Calculated properties

Calculations on Mg₄Zr₃TiO₁₂ (P1̄) with r2SCAN yield a directionally averaged hole effective mass (harmonic mean) of 0.923 m_e. Calculations on CuZnGaS₃ (Cm) with LDA yield a directionally averaged hole effective mass (harmonic mean) of 0.362 m_e. Calculations on Hf₂PtS₂Se₄ (Cm) with rev-vdW-DF2 yield a directionally averaged hole effective mass (harmonic mean) of 0.403 m_e. With PBEsol, we obtain for InAl₃GaBP₆ (Cm) a directionally averaged hole effective mass (harmonic mean) of 0.292 m_e and a mixing enthalpy with respect to Cm InGa₄BP₆ and Cm InAl₄BP₆ of 0.264 meV per atom. In the lab, CdSe (P63mc) shows a hole mass of 0.6 m_e. Calculations on zincblende CdSe with PBEsol yield a directionally averaged hole effective mass (harmonic mean) of 0.132 m_e. With r2SCAN, we obtain for Cs₂TlAs (P2₁/m) (remark: doubtful: the gap is so narrow that the bands may be inverted) a directionally averaged hole effective mass (harmonic mean) of 0.639 m_e. With r2SCAN+D3(BJ), we obtain for a 2D sheet of AuI (C2/m) (number of layers: 1) a directionally averaged hole effective mass (harmonic mean) of 0.391 m_e. Calculations on a 2D sheet of TiGeTe₆ (C2/m) (2-layer slab) with r2SCAN+D3(BJ) yield a directionally averaged hole effective mass (harmonic mean) of 0.163 m_e. Calculations on AuAlS₂ (Ibam) with revTPSS yield a directionally averaged hole effective mass (harmonic mean) of 0.290 m_e. Calculations on Al₆AsN₅ (P31m) with SG4 (remark: doubtful) yield a directionally averaged hole effective mass (harmonic mean) of 1.565 m_e. Calculations on SrCaNI (R-3m) with r2SCAN (remark: doubtful) yield a directionally averaged hole effective mass (harmonic mean) of 3.401 m_e. With vdW-DF2, we obtain for MgLaCuAsP (Cm) a directionally averaged hole effective mass (harmonic mean) of 0.421 m_e. With GFN1-xTB (tight binding), we obtain for SnGeSi₄N₈ (Pm) a directionally averaged hole effective mass (harmonic mean) of 2.141 m_e, a Voigt–Reuss–Hill shear modulus of 67.04 GPa, an aggregate Young's modulus Y (VRH) of 172.9 GPa, a highest phonon frequency at q = 0 for the cell used in the calculation of 939.5 cm^-1, a mixing enthalpy with respect to P21/m GeSi₂N₄ and P21/m SnSi₂N₄ of 12.14 meV per atom and a νH of 0.290. With optB88-vdW, we obtain for a sheet of ZrPt2Se5Te (Cm) (1 layer) a directionally averaged hole effective mass (harmonic mean) of 0.643 m_e. Calculations on La₂SeSO₂ (Cmc2₁) with vdW-DF2 (remark: doubtful) yield a directionally averaged hole effective mass (harmonic mean) of 0.636 m_e. Calculations on Pb₄Ti₂ZrSnO₁₂ (Fmm2) with r2SCAN (remark: doubtful) yield a directionally averaged hole effective mass (harmonic mean) of 0.605 m_e. With vdW-DF, we obtain for Zn₅Se₃Te₂ (R3m) a directionally averaged hole effective mass (harmonic mean) of 0.258 m_e. With mTASK, we obtain for HfSSe (C2/m) a directionally averaged hole effective mass (harmonic mean) of 0.345 m_e. Calculations on ZrSnSe₄ (Cmc2₁) with GLLB-SC yield a directionally averaged hole effective mass (harmonic mean) of 0.499 m_e. Calculations on InAl₄P₂Sb₃ (Cm) with optB88-vdW yield a directionally averaged hole effective mass (harmonic mean) of 0.345 m_e. Calculations on LuTaN₂O (Fmmm) with r2SCAN yield a directionally averaged hole effective mass (harmonic mean) of 0.342 m_e and a median photon energy hν for optical transitions of 5.018 eV. With r2SCAN+rVV10+SOC, we obtain for a 2D sheet of UO₂F₂ (R3̄m) (2-layer slab) a directionally averaged hole effective mass (harmonic mean) of 3.660 m_e. Calculations on CdZn₃S₃Te (Imm2) with r2SCAN yield a directionally averaged hole effective mass (harmonic mean) of 0.328 m_e. Calculations on Ca₆SO₂Cl₆ (P3̄1m) with rVV10 yield a directionally averaged hole effective mass (harmonic mean) of 1.201 m_e, a Voigt–Reuss–Hill shear modulus of 14.56 GPa, an aggregate Young's modulus Y (VRH) of 37.71 GPa, a highest phonon frequency at q = 0 for the cell used in the calculation of 337.1 cm^-1, a mixing enthalpy with respect to P3̄m1 Ca₂SCl₂ and P3̄m1 Ca₂OCl₂ of 33.62 meV per atom and a νH of 0.295.